First-principles data

crystal, space group, system, theory, remark, result, observed
CaCu5-type Co5Y, -, -, DFT (LDA), -, density of states within about 0.4 eV of the Fermi level 1.539 states/eV per atom; spin polarisation near the Fermi level -59.13 %; largest spin moment on one atom 1.416 μB, "ordered moment = 1.74 μB (CaCu5 type, for Co, neutron diffraction)"
Zr3TaSi2 (zirconium tantalum silicide), "Fmm2, No. 42", "(110) surface, 6.8 Å film", DFT-HSE06, -, density of states within about 0.2 eV of the Fermi level 0.535 states/eV per atom, -
Li4N6Si2Sr3, "C2/m, No. 12", "neutral Li_i defect, 45-atom cell, from the pure elements", PBEsol+D3, doubtful: it includes the strain energy of another functional's geometry, formation energy 1.67 eV, -
Ta-Ni-Ga compound TaNi4Ga, "C2/m, No. 12", "(010) surface, 11.7 Å film", vdW-DF2, doubtful: it includes the strain energy of another functional's geometry, surface energy 1.72 J/m², -